PbSnSSe (R3m, No. 160), uniaxial [1-100] strain of +1.6%, laterally clamped; r2SCAN+rVV10; energy relative to the unstrained cell 0.681 meV/atom; uniaxial stress, positive in tension 0.705 GPa
AlBiO3 (C2/m), +2% biaxial strain in the (001) plane, other dimensions held; r2SCAN+D4; energy relative to the unstrained cell 8.103 meV/atom; mean in-plane stress, positive in tension 5.108 GPa